Mg5In in P-62m, neutral Mg vacancy (next to 2 In and 10 Mg), 36-atom cell | GGA-PBEsol | density of states within about 0.4 eV of the Fermi energy: 0.358 states/eV per atom
HfSe6TiZr in P3m1, Nb substitutional on Zr, 1 in 4 | rev-vdW-DF2 | density of states within about 0.4 eV of the Fermi energy: 0.256 states/eV per atom
AsGa3N2 in P3m1 | r²SCAN | density of states within about 0.4 eV of the Fermi energy: 0.090 states/eV per atom
CHf3N2 in P-3m1, B substitutional on N, 25% B | GGA-PBEsol | density of states within about 0.4 eV of the Fermi energy: 0.276 states/eV per atom
As2BaOTi2 in P4/mmm, N substitutional on O, 1 in 4 | GGA-PBEsol | density of states within about 0.4 eV of the Fermi energy: 0.586 states/eV per atom
Si3C in R3m, Mg substituting for Si (next to 3 C), 1 in 21 | GGA-PBEsol | density of states within about 0.4 eV of the Fermi energy: 0.193 states/eV per atom
Ge2Si8Ta2W3 in Fmm2, Ga substitutional on Ge, 16.7% Ga | r²SCAN | density of states within about 0.4 eV of the Fermi energy: 0.240 states/eV per atom
ScSn3 in P63/mmc, neutral Sc vacancy, 24-atom cell | GGA-PBEsol | density of states within about 0.4 eV of the Fermi energy: 0.559 states/eV per atom
In2PSb in R-3m | GGA-PBE | density of states within about 0.4 eV of the Fermi energy: 0.444 states/eV per atom
Hf3SSe2Te3 in P3m1, Cl substitutional on Te (site 2 of 3), 8.33% Cl | LDA | density of states within about 0.4 eV of the Fermi energy: 0.273 states/eV per atom
Mo2Nb in P-3m1, Ta substitutional on Nb, 16.7% Ta | GGA-PBEsol | density of states within about 0.4 eV of the Fermi energy: 0.562 states/eV per atom
HfSSe in P-6m2, As substitutional on Se, 1 in 8 | r2SCAN+rVV10 (remark: doubtful) | density of states within about 0.4 eV of the Fermi energy: 0.235 states/eV per atom
HfZr4 in P-6m2, Y substitutional on Hf, 16.7% Y | r2SCAN+D3(BJ)-ATM | density of states within about 0.4 eV of the Fermi energy: 0.932 states/eV per atom
Cu2ErY in Fm-3m | GGA-PBEsol | density of states within about 0.4 eV of the Fermi energy: 1.665 states/eV per atom | spin polarization near the Fermi level: -62.55 % | maximum local spin moment: 2.545 μB
Pt3Se4Te2 in P-3m1, neutral Pt vacancy (next to 3 Se and 3 Te), 36-atom cell | vdW-DF2 | density of states within about 0.4 eV of the Fermi energy: 0.363 states/eV per atom
HfN3Ti2 in P2/m | WC | density of states within about 0.4 eV of the Fermi energy: 0.415 states/eV per atom